Calculated properties

the barium aluminum gallium oxide BaAlGa3O7 (P6_3) was studied in DFT-PBEsol, where its εs equals 11.3.
Within DFT-PBEsol, Cu2LiSSe3Ta (Cm) is found to have an εs of 6.1.
the potassium iodide KI (Fm-3m) was studied in DFT-PBEsol, where its εs equals 5.5. As measured, KI (Fm-3m) has a static permittivity of 4.94 (at 1 MHz).
Within SOGGA, IrPTe (Pmn21) (remark: doubtful) is found to have an εs of 23.4.